First-principles data

r2SCAN run on cubic CTa (Fm-3m), point defect Br_i, most stable site, Br takes a site of C and pushes that atom out, Br next to 6 C and 6 Ta, host C displaced off the lattice sites finished: closest Br-C contact = 2.40 Å, closest Br-Ta contact = 2.49 Å, Br–vacancy distance (vacancy on the nearest ideal C site) = 0.12 Å